Simulation summary

r2SCAN gives Si at the Rh/SiO₂ coincidence phase boundary, (111) plane of Rh against the O-terminated (0001) plane of α-quartz SiO₂ (lowest-energy site, one solute atom per 0.81 nm², 13:4 surface unit cell match, twist angle 13.9°, SiO₂ strain -1.5% and -1.5%) (remark: an idealized interface, with no sites tried inside the SiO2) a q_Bader of the Si solute of 2.98 e and a Voronoi volume V_V of solute Si of 9.4 Å^3.